We ran HSE06 ΔSCF on r2SCAN geometries on Pt on Si's site next to interstitial H in diamond cubic Si (Fd-3m) (charge +1, atom: Si with 1 H at 1.75 Å, 3 Si at 2.32 to 2.37 Å and 1 Pt at 2.42 Å, 1.8 Å from the defect) (remark: such values missed their lab check; one k-point can split like atoms by about 0.3 eV; the frozen core may make Si's shifts 10 to 20% too large) and found that its core-level Si 2p binding-energy shift (relative to the perfect crystal) is 0.79 eV.
When a Si atom (bonded to 2 O at 1.58 to 1.59 Å, 1 H at 1.67 Å and 1 Si at 2.34 Å; bonded to the added H; 1.1 Å into the Si from the interface) at a regular Si-Si bond with added H (charge +1; 1.9 Å into the Si from the interface) in a stack of SiO2-covered Si(001) (model #2) is calculated with HSE06 ΔSCF (remark: atoms' shifts narrowly missed their lab check; one small model of the interface; the frozen core made Si's shifts 12% too large in test molecules), the core-level Si 2p binding-energy shift (relative to the mean line inside the Si without the defect) is 2.96 eV.
When a Si atom (bonded to 1 O at 1.64 Å and 3 C at 1.88 to 1.89 Å; 2.2 Å from the defect's centre; 0.3 Å into the 4H-SiC from the interface at the C face (000-1) of 4H-SiC) at interstitial C (charge 0; 2.4 Å into the 4H-SiC from the interface at the C face (000-1) of 4H-SiC) in a stack of SiO2 on the polar faces of 4H-SiC is calculated with r2SCAN ΔSCF on HSE06 geometries (remark: atoms' shifts narrowly missed their lab check; one small model of the interface; the frozen core made Si's shifts 12% too large in test molecules), the core-level Si 2p binding-energy shift (relative to the mean line inside the 4H-SiC without the defect) is 0.66 eV.
When the O–O complex (O_{C}–O_{i}) in 4H-SiC (4H polytype, charge +2, on the C site with 4 Si at 1.88 to 1.90 Å, atom: Si with 2 O at 1.60 to 1.83 Å and 2 C at 1.80 Å, 1.6 Å from the defect) is calculated with PBEsol ΔSCF on r2SCAN geometries (remark: such values missed their lab check; the frozen core may make Si's shifts 10 to 20% too large), the core-level Si 2p binding-energy shift (relative to the same site in the perfect crystal) is 2.00 eV and the core-level Si 2p binding-energy shift (relative to the mean over Si's sites in the perfect crystal) is 2.02 eV.
When a Si atom (bonded to 3 O at 1.73 to 1.74 Å; 1.8 Å from the defect's centre; 3.2 Å into the amorphous SiO2 from the interface) at an O vacancy (charge -2; 3.1 Å into the amorphous SiO2 from the interface) in a stack of HfO2 on SiO2 (both amorphous) is calculated with HSE06 ΔSCF (remark: atoms' shifts narrowly missed their lab check; one small model of the interface; the frozen core made Si's shifts 12% too large in test molecules; not converged with the cell's size), the core-level Si 2p binding-energy shift (relative to the same atom without the defect) is -4.19 eV.
We ran r2SCAN ΔSCF on HSE06 geometries on a Si atom (bonded to 4 O at 1.60 to 1.62 Å; 3.9 Å into the amorphous SiO2 from the interface) in a stack of SiO2 on Si0.75Ge0.25(110) strained to Si (remark: atoms' shifts narrowly missed their lab check; one small model of the interface; the frozen core made Si's shifts 12% too large in test molecules; includes this model's interface dipole) and found that its core-level Si 2p binding-energy shift (relative to the mean line inside the Si0.75Ge0.25) is 3.83 eV.
When a Si atom (bonded to 1 O at 1.66 Å, 2 Si at 2.36 to 2.40 Å and 1 Ge at 2.41 Å; 0.8 Å into the Si0.5Ge0.5 from the interface) in a stack of SiO2 on Si0.5Ge0.5(001) biaxially strained to the Si lattice constant is calculated with PBEsol ΔSCF on HSE06 geometries (remark: atoms' shifts narrowly missed their lab check; one small model of the interface; the alloy is an ordered stand-in; the frozen core made Si's shifts 12% too large in test molecules), the core-level Si 2p binding-energy shift (relative to the mean line inside the Si0.5Ge0.5) is 0.85 eV, the initial-state part of the Si 2p shift (relative to the mean line inside the Si0.5Ge0.5) is 0.56 eV and the final-state (screening) part of the Si 2p shift (relative to the mean line inside the Si0.5Ge0.5) is 0.29 eV.
We ran HSE06 ΔSCF on r2SCAN geometries on the O–P complex (O_{N}–P_{Si}) in beta-Si3N4 (P6_3/m, #176) (charge -2, on the N site with 3 Si at 1.73 Å, atom: Si with 1 O at 1.63 Å and 3 N at 1.73 to 1.75 Å, 1.6 Å from the defect) (remark: such values missed their lab check; the frozen core may make Si's shifts 10 to 20% too large) and found that its core-level Si 2p binding-energy shift (relative to the perfect crystal) is -0.50 eV.